Simulation summary

Within hybrid DFT (HSE06), the oxygen monovacancy (V_O) in baddeleyite-type HfO2 (threefold O site, neutral) (remark: a lower structure may have been missed; this charge state may not be the stable one) is found to have a minimum vacancy-to-hafnium distance d_min of 1.96 angstrom, a distance of the 2nd closest Hf atom from the vacancy site of 2.02 angstrom, a radial distance r from the vacancy centre (3rd nearest Hf atom) of 2.12 angstrom, a minimum vacancy-to-oxygen distance d_min of 2.46 angstrom and a distance of the 2nd closest O atom from the vacancy site of 2.51 angstrom.